First-principles data

[BEEF-vdW] AgFe₂GaTe₄ (Aem2) (remark: not the ground state): magnetization M = 0.82 μB per atom
[r²SCAN] In6Se5 (C2/m): lowest zone-center optical phonon frequency (negative if imaginary) = -30.44 1/cm
[TASK] Mg₂YSbO₆ (R3), under +2.4% shear between [0001] and [11̄00]: electron effective mass = 0.62 m_e
[HSE] Sr₂Ca₂Bi₂Se (I4/mmm): E_onset (α = 10 μm⁻¹) = 1.607 eV, reflectivity R(λ = 589 nm) = 36.99 %, optical constant n at 589 nm = 3.762, optical extinction coefficient at a wavelength of 589 nm = 1.098, optical constant n at 193 nm = 0.921, optical extinction coefficient at a wavelength of 193 nm = 1.418